Calculations on an ordered monolayer of the phosphonic acid C11H26NO3P (R-PO(OH)2 → RPO3H* + H*, R = 11-aminoundecyl, H* on a surface anion) on unpassivated (10-10) face of wurtzite ZnO with BEEF-vdW on rev-vdW-DF2 geometries (remark: this kind of calculation missed its lab check; at one density or more, a proton has passed between the heads, so the equation gives their average form; at one density or more, protons moved, so the layer isn't quite the equation's product) yield a packing density with the lowest energy per molecule (out of 2.39, 2.98 and 3.98) of 2.39 molecules/nm².
Calculations on a free-standing 1.4 nm thick (111) film of Ni (Fm-3m, #225) (number of atomic layers: 7, T: 300 K, transport axis: [10-1]) with RPBE on rescaled PBEsol geometries (remark: not checked against measurements) yield a ballistic conductance per width of 28.2 G₀/nm, a ballistic conductance per cross-sectional area of 1.52 ×10¹⁵ S/m², a ratio to the bulk's ballistic conductance per area of 0.872, a ratio to the bulk's conductivity (at the same constant relaxation time) of 0.862 and a share of the ballistic conductance in the majority spin channel of 33 %.
Calculations on CdTe (F-43m) with Al replacing 6.25% of the Cd atoms (9.0×10²⁰ cm⁻³) (neutral dopants in a periodic supercell, lattice constants fixed at the undoped r2SCAN+rVV10 values, without SOC) with HSE06 on r2SCAN geometries (remark: not checked against measurements) yield a dopant scattering potential for electrons (rms matrix element times cell volume, between states 0.96 Å⁻¹ apart and 1.06 eV from the band edge) of 48 eV Å³.
Calculations on the Mn-Mn pair (Mn on Ru's site) in Ru (P6_3/mmc, #194) (96-site supercell, pair separation 2.71 Å, ideal site separation 2.71 Å, 4 common host neighbors, antiparallel spins) with PBEsol on rescaled r2SCAN geometries (remark: the same calculation in r2SCAN missed its lab check on indium's pairs in Cu and Ag; the functionals find different magnetic states) yield a binding energy (positive if they attract) of -0.035 eV.
Calculations on an O atom (bonded to 3 Ga; 3.89 Å from the defect) at an O vacancy (charge +2; the missing O was bonded to 4 Ga; nearest metals Ga at 2.1 Å, Ga at 2.2 Å, Ga at 2.3 Å, Ga at 2.5 Å and Ga at 3.4 Å) in amorphous Ga2O3 with r2SCAN (remark: such values missed their lab check; a learned potential made the glass) yield a quadrupole coupling C_Q of ¹⁷O of 4.48 MHz and a field-gradient asymmetry η of 0.49.
Calculations on an yttrium-for-aluminum substitution neighboring a magnesium-for-aluminum substitution in sapphire (Al2O3) (charge 0, spin 1/2, about C1 symmetry, nucleus: O with 3 Al at 1.87 to 1.97 Å and 1 Mg at 2.30 Å, with the most spin) with PBEsol on HSE06 geometries yield an isotropic ¹⁷O hyperfine coupling a of -27.9 MHz, an axial ¹⁷O hyperfine coupling b (A∥ = a + 2b) of -72.8 MHz, a quadrupole coupling eQVzz/h of ¹⁷O of -6.56 MHz and a net spin on the atom (in its Voronoi cell) of 0.457 electrons.
With HSE06 ΔSCF on r2SCAN geometries, we obtain for the O atom (of those within 4 Å) whose 1s level changes most at an O vacancy holding one H (charge -1; with two electrons trapped on metals) in amorphous In-Ga-Zn oxide (In:Ga:Zn = 1:3:2) (remark: not checked against measurements; a learned potential made the glass; without the cell's charged background, about 0.2 eV higher per unit of positive charge; some sites may ionize in a larger cell; some sites aren't minima in HSE06; some sites include a lasting rearrangement of the glass; most sites are probably less stable than at charge +1) a core-level O 1s binding-energy shift (relative to its element's mean in the defect-free film, mean over the 3 sites where it's bonded to 1 In, 1 Ga and 1 Zn) of -0.60 eV.
With optB88-vdW//rev-vdW-DF2, we obtain for CNH2 adsorbed on Al/Cu-terminated θ-CuAl2(101) (remark: the same calculation in rev-vdW-DF2 missed its lab check) a formation energy (against CH4(g), NH3(g) and H2(g)) of 1.95 eV.
With HSE06, we obtain for O vacancy near the amorphous HfO2/amorphous InGaZnO4 interface (6.7 Å into the amorphous InGaZnO4 from interface 2, total charge +1, reaction: H in the O vacancy → the vacancy + H on a nearby anion) (remark: one path at one site in one model; a route with other bond changes is lower; not checked against measurements) a forward barrier of 1.54 eV and a reverse barrier of 0.91 eV.
With RPBE ΔSCF on r2SCAN+rVV10 geometries, we obtain for an Al atom (in CH3AlCl2; bonded to C and 2 Cl, and to 2 Si and 2 Ti of the surface) of reacted AlMeCl2 (inserted into a surface bond) on pristine (001) facet of C54-type TiSi2 (areal coverage of 0.64 per square nanometer) (remark: its lab check passed, but had no case like this; the thin slab distorts; the surface is metastable, as it has a lower form; its calibration, in a metal, may not carry over; other products may be lower) a core-level Al 2p3/2 binding energy (from the Fermi level, calibrated to one measured line) of 74.09 eV.
Calculations on a Cl atom (bonded to Si, and to Hf of the surface) of intact adsorbed Si2Cl6 on pristine monoclinic HfO2(001) (areal coverage of 0.95 per square nanometer) with r2SCAN on r2SCAN+rVV10 geometries (remark: the surface is metastable, as it has a lower form; at best metastable, as a reacted form is lower) yield a Bader charge of Cl (ground state) of -0.72 e, a Bader charge of Cl (with the core hole, counting its charge) of -0.03 e and an adsorbate's gain of Bader electrons with the core hole (which overstates the charge transfer) of 0.17.
Calculations on gaseous S(OH)2 (name: dihydroxosulfur) with binary-encounter-Bethe (BEB) theory on G0W0 levels//ωB97X-D3(BJ) (remark: not checked against measurements) yield an electron energy at the peak of the ionization cross section of 82 eV.
Calculations on a fluorine-for-oxygen substitution neighboring a fluorine-for-oxygen substitution in ordered Hf0.5Zr0.5O2 (Pc, #7) (polar orthorhombic phase, Hf and Zr in alternate (001) planes, charge -1, spin 1/2, on the O site with 1 Hf and 2 Zr at a mean 2.11 Å and the O site with 1 Hf and 2 Zr at a mean 2.11 Å, about C1 symmetry, nucleus: Hf with 7 O at 2.04 to 2.26 Å, 5.79 Å from the atom with the most spin) with r2SCAN on HSE06 geometries (remark: hardly checked against measurements for such a metal; this charge is never the stable one; the isotropic part lacks core polarization) yield an isotropic ¹⁷⁷Hf hyperfine coupling a of 18.5 MHz and an axial ¹⁷⁷Hf hyperfine coupling b (A∥ = a + 2b) of 0.48 MHz.
With r2SCAN ΔSCF on r2SCAN+rVV10 geometries, we obtain for a C atom (in C7H9Ru; bonded to H, 2 C and Ru; one of 4 alike) of the adsorbed product of the step N-H* + Ru(EtCp)2 → N-Ru(EtCp)* + EtCpH on (0001)-oriented β-Si3N4 with surface concentrations of 6.0 × 10¹⁴ NH2/cm² and 6.0 × 10¹⁴ NH/cm² (areal coverage of 0.67 per square nanometer) (remark: not checked against measurements; the product may have lower forms) a core-level C 1s binding-energy shift (relative to C bonded to H, 2 C and Ru in gaseous Ru(EtCp)2, the lower in binding energy of 2 such) of -1.15 eV, an initial-state part of the C 1s shift (relative to C bonded to H, 2 C and Ru in gaseous Ru(EtCp)2, the lower in binding energy of 2 such) of -0.29 eV and a final-state (screening) part of the C 1s shift (relative to C bonded to H, 2 C and Ru in gaseous Ru(EtCp)2, the lower in binding energy of 2 such) of -0.86 eV.
With r2SCAN, we obtain for AlAs (F-43m) with Te replacing 3.12% of the As atoms (6.8×10²⁰ cm⁻³) (neutral dopants in a periodic supercell, undoped r2SCAN lattice parameters, without SOC) (remark: the same calculation in HSE06 missed its lab check) a Fermi level above the valence band edge of 2.121 eV, an optical effective mass of the electrons of 0.407 m_e and a unscreened plasma energy of 1.52 eV.
Calculations on the 6-cation-layer brookite TiO2(010) slab in vacuum (orientation given for a 9.2 × 5.4 × 5.1 Å bulk cell, each surface carrying 2 adsorbed H2O per 47 Å²) with r2SCAN+rVV10 (remark: not checked against measurements) yield a mean bond length of O bound to 2 cations (at the surface) of 1.85 Å, a mean Bader charge of O bound to 2 cations (at the surface) of -1.11 e, a mean bond length of O bound to 3 cations (at the surface) of 1.96 Å, a mean Bader charge of O bound to 3 cations (at the surface) of -1.18 e, a mean bond length of OH bound to 1 cation (at the surface) of 1.88 Å and a mean Bader charge of OH bound to 1 cation (at the surface) of -0.59 e.